DFT results

TiNbN (space group P4/nmm) by WC → D(E) averaged from about 0.2 eV below to about 0.2 eV above EF 0.521 states/eV per atom
tetragonal PtTa (space group #129) by PBEsol → D(E) averaged from about 0.2 eV below to about 0.2 eV above EF 0.467 states/eV per atom, Fermi velocity averaged over the Fermi surface 5.553 10⁵ m/s, modulus of rigidity (Hill average) 89.18 GPa, modulus of elasticity (Hill average) 239.7 GPa, elastic constant C11 314.6 GPa, elastic constant C12 263.6 GPa
monoclinic GaInAsSb (space group #11) by optB86b-vdW → D(E) averaged from about 0.2 eV below to about 0.2 eV above EF 0.409 states/eV per atom
ZrNi2Si2 (space group I4/mmm), at 7.5 GPa by LDA → D(E) averaged from about 0.2 eV below to about 0.2 eV above EF 0.562 states/eV per atom
tetragonal GaPtLa₂ (space group #123) by r2SCAN (remark: doubtful) → D(E) averaged from about 0.2 eV below to about 0.2 eV above EF 0.579 states/eV per atom
orthorhombic GaV (space group #63) by PBEsol → D(E) averaged from about 0.2 eV below to about 0.2 eV above EF 0.567 states/eV per atom, Fermi velocity averaged over the Fermi surface 2.713 10⁵ m/s
tetragonal PtLa₂CaO (space group #123) by PBEsol → D(E) averaged from about 0.2 eV below to about 0.2 eV above EF 0.774 states/eV per atom, modulus of rigidity (Hill average) 30.75 GPa, modulus of elasticity (Hill average) 82.13 GPa, elastic constant C11 137.5 GPa, elastic constant C12 48.42 GPa, elastic constant C13 56.98 GPa
rhombohedral Mg₂Ti₃ (space group #166) by HSE06 → D(E) averaged from about 0.2 eV below to about 0.2 eV above EF 0.704 states/eV per atom, spin polarization P close to the Fermi level 4.35 %, largest atomic spin magnetic moment 1.065 μB
tetragonal CuTiZr (space group #123) by r2SCAN → D(E) averaged from about 0.2 eV below to about 0.2 eV above EF 0.557 states/eV per atom, polarization-averaged intraband plasma energy 2.999 eV, Drude plasma frequency for light polarized in the basal plane 3.331 eV, ħω_p,c 2.188 eV, directionally averaged resistivity–mean free path product 19.35 10⁻¹⁶ Ω m², ρ0λ within the basal plane 15.54 10⁻¹⁶ Ω m²
orthorhombic ZnNiSc₂Si₂ (space group #25) by PBEsol (remark: doubtful: it relaxed to a cell whose proportions differ from the given one's by over 8%) → D(E) averaged from about 0.2 eV below to about 0.2 eV above EF 0.519 states/eV per atom, modulus of rigidity (Hill average) 76.58 GPa, modulus of elasticity (Hill average) 187.8 GPa, polarization-averaged intraband plasma energy 4.440 eV, directionally averaged resistivity–mean free path product 12.30 10⁻¹⁶ Ω m², polycrystalline Poisson's ratio ν (Hill average) 0.227
ZnTi₂N MAX phase, +2.4% [11̄00] uniaxial strain, lateral dimensions fixed by MS0 → D(E) averaged from about 0.2 eV below to about 0.2 eV above EF 0.443 states/eV per atom
tetragonal Co₂CaSi₂ (space group #139), +1% [110] uniaxial strain by r2SCAN → D(E) averaged from about 0.2 eV below to about 0.2 eV above EF 0.365 states/eV per atom, strain energy 1.148 meV per atom, applied uniaxial stress (σ > 0 for tension) 2.450 GPa
orthorhombic AuPdAgZr (space group #47), cell parameters taken from ZrRhPdAu by LDA → D(E) averaged from about 0.2 eV below to about 0.2 eV above EF 1.392 states/eV per atom, Fermi velocity averaged over the Fermi surface 2.242 10⁵ m/s
tetragonal PdLaSi (space group #109), +0.75% [110] uniaxial strain by OFR2 → D(E) averaged from about 0.2 eV below to about 0.2 eV above EF 0.608 states/eV per atom, strain energy 0.277 meV per atom, applied uniaxial stress (σ > 0 for tension) 0.633 GPa
orthorhombic InAlAsBi (space group #59) by r2SCAN-L (remark: doubtful: the cells may differ in a second way, such as a distortion that only some of them made, so their differences needn't come from the stated change) → D(E) averaged from about 0.2 eV below to about 0.2 eV above EF 0.333 states/eV per atom
Pb2SnNbO6 (space group R3m) by r2SCAN → D(E) averaged from about 0.2 eV below to about 0.2 eV above EF 0.275 states/eV per atom
cubic InCu₄Lu (space group #216), under biaxial strain of +2.4% in the (001) plane by r2SCAN → D(E) averaged from about 0.2 eV below to about 0.2 eV above EF 0.105 states/eV per atom, strain energy 10.09 meV per atom, average in-plane stress (tensile positive) 4.342 GPa
trigonal WVTi (space group #156) by HSE06 → D(E) averaged from about 0.2 eV below to about 0.2 eV above EF 0.807 states/eV per atom, Fermi velocity averaged over the Fermi surface 3.558 10⁵ m/s
monoclinic Hg₄STe₃ (space group #12), cell parameters taken from Sn₄STe₃ by HSE06 → D(E) averaged from about 0.2 eV below to about 0.2 eV above EF 0.284 states/eV per atom
monoclinic TiZrTe₄ (space group #10), under biaxial strain of +2.4% in the (100) plane by rVV10 → D(E) averaged from about 0.2 eV below to about 0.2 eV above EF 0.416 states/eV per atom, strain energy 8.587 meV per atom, average in-plane stress (tensile positive) 1.918 GPa
orthorhombic PtY₂P (space group #38), cell parameters taken from Ca₂PtP by PBEsol → D(E) averaged from about 0.2 eV below to about 0.2 eV above EF 0.542 states/eV per atom, Fermi velocity averaged over the Fermi surface 3.352 10⁵ m/s, polarization-averaged intraband plasma energy 2.967 eV, directionally averaged resistivity–mean free path product 21.80 10⁻¹⁶ Ω m²
tetragonal CaGeO₂S (space group #99) by rMS-RPBEl → D(E) averaged from about 0.2 eV below to about 0.2 eV above EF 0.089 states/eV per atom
MgSc3Ag2 (space group P4/mmm) by r2SCAN+SOC → D(E) averaged from about 0.2 eV below to about 0.2 eV above EF 0.819 states/eV per atom
hexagonal BiAgPb (space group #186), cell parameters taken from CdAgBi by EV93 → D(E) averaged from about 0.2 eV below to about 0.2 eV above EF 0.345 states/eV per atom